{"compound": "TiTa3C", "space_group": "P21/m", "method": "r²SCAN", "volume [Å³ per atom]": 15.4}
{"compound": "MnFeF5", "space_group": "Pnma", "method": "r²SCAN+U", "shear modulus [GPa]": 33, "Young's modulus [GPa]": 88}
{"compound": "BaSc2O4 (barium scandium oxide)", "space_group": "C2/c", "method": "r²SCAN", "formation energy [eV per atom]": -3.60}
{"compound": "intermetallic Ag12Au17", "space_group": "I-43m", "method": "r²SCAN", "formation energy [eV per atom]": 0.03}
{"compound": "RbInSiO4", "space_group": "R-3", "method": "r²SCANh", "computed band gap [eV]": 4.31}
{"compound": "S (elemental sulfur)", "space_group": "P3221", "lab value": "S (Fddd): band gap 2.6 eV (300 K)", "method": "HSE06", "computed band gap [eV]": 3.01}
{"compound": "o-hafnium(IV) oxide (100)", "space_group": "Pca21", "method": "r²SCAN", "surface energy [J/m²]": 1.70}
{"compound": "L21 ScCo2Sn", "system": "u: 6.9, double counting: fixed, bands: pbesol, kelvin: 600", "method": "PBEsol+DMFT at 600 K with U = 6.9 eV and a fixed double counting, paramagnetic", "paramagnet's gap by DMFT [eV]": 0.0, "mass enhancement by DMFT": 2.06, "electronic heat capacity coefficient γ by DMFT, per formula unit [mJ/(mol K²)]": 38.0, "paramagnet's largest lasting local moment along one axis by DMFT [μB]": 0.50, "largest instantaneous local moment along one axis by DMFT [μB]": 1.44}